DFT results

formula; symmetry; case; functional; result
Ru1 Si1 Ti1; #62; (100) surface plane, 9.0 Å film; r²SCAN; "average nearest-neighbor distance 2.449 Å; vertical distance between the film's topmost and bottommost nuclei 9.182 Å; minimum interatomic distance 2.353 Å"
In1 S2 Sc1; -; film with its surfaces parallel to the (11-20) planes, about 7 Å thick (on the ordered crystal's own axes), with Te for the outermost S; GGA-PBEsol; "average nearest-neighbor distance 2.679 Å; z_max − z_min of the atomic positions 6.509 Å; nearest-neighbor distance between a substituted site and the rest of the film 2.772 Å"
MgScAu2; P63/mmc; (11-20) surface, 11.3 Å film; r²SCAN; "average nearest-neighbor distance 2.744 Å; vertical distance between the film's topmost and bottommost nuclei 9.275 Å; minimum interatomic distance 2.683 Å"
Mg2Cd3Te5; R3m; (11-20) surface, 4.6 Å film; r²SCAN; "average nearest-neighbor distance 2.742 Å; vertical distance between the film's topmost and bottommost nuclei 2.861 Å; minimum interatomic distance 2.718 Å"
Al3 Ir2 La1; #63; (110) surface plane, 6.2 Å film; r²SCAN; "average nearest-neighbor distance 2.562 Å; vertical distance between the film's topmost and bottommost nuclei 5.897 Å; minimum interatomic distance 2.442 Å"
N5 Sc4 Ti1; #139; (110) surface plane, 8.8 Å film; r²SCAN; "average nearest-neighbor distance 2.146 Å; vertical distance between the film's topmost and bottommost nuclei 6.693 Å; minimum interatomic distance 1.957 Å"
Cu1 O4 Ru1; -; film with its surfaces parallel to the (010) planes, about 9 Å thick ({100} on the underlying tetragonal axes), with N for the outermost O; GGA-PBEsol; "average nearest-neighbor distance 1.812 Å; z_max − z_min of the atomic positions 8.765 Å; nearest-neighbor distance between a substituted site and the rest of the film 1.689 Å"
S8 Se2 Ta2 W3; #8; free-standing 2D crystal, 2 layers; r2SCAN+D3(BJ); "average nearest-neighbor distance 2.436 Å; z_max − z_min of the atomic positions 9.582 Å; mean spacing of neighbouring layers 6.213 Å"
Ni1 Pt2 Ru3; #8; (010) surface plane, 8.1 Å film; GGA-PBEsol; "average nearest-neighbor distance 2.536 Å; vertical distance between the film's topmost and bottommost nuclei 6.728 Å; minimum interatomic distance 2.457 Å"
Ge1 O4 Ti1; #119; (100) surface plane, 3.7 Å film; HSE; "average nearest-neighbor distance 1.813 Å; vertical distance between the film's topmost and bottommost nuclei 2.901 Å; minimum interatomic distance 1.778 Å"
Ce1 In1 Pt1; #189; (10-10) surface plane, 6.5 Å film; GGA-PBEsol; "average nearest-neighbor distance 2.810 Å; vertical distance between the film's topmost and bottommost nuclei 5.045 Å; minimum interatomic distance 2.720 Å"
CaInO2Cl; C2/m; (100) surface, 16.2 Å film; HSE; "average nearest-neighbor distance 2.258 Å; vertical distance between the film's topmost and bottommost nuclei 14.79 Å; minimum interatomic distance 2.049 Å"
V3Al; Fm-3m; (110) surface, 8.5 Å film; r²SCAN; "average nearest-neighbor distance 2.506 Å; vertical distance between the film's topmost and bottommost nuclei 6.662 Å; minimum interatomic distance 2.409 Å"
In3 Rh1 Sc3 Sn2; #189; (10-10) surface plane, 19.0 Å film; r²SCAN; "average nearest-neighbor distance 2.796 Å; vertical distance between the film's topmost and bottommost nuclei 17.30 Å; minimum interatomic distance 2.676 Å"
CrMnAl2; P4mm; (110) surface, 6.1 Å film; r²SCAN; "average nearest-neighbor distance 2.403 Å; vertical distance between the film's topmost and bottommost nuclei 4.590 Å; minimum interatomic distance 2.227 Å"
Au1 Ba1 Ga2; #166; (11-20) surface plane, 6.6 Å film; r²SCAN; "average nearest-neighbor distance 2.794 Å; vertical distance between the film's topmost and bottommost nuclei 5.014 Å; minimum interatomic distance 2.568 Å"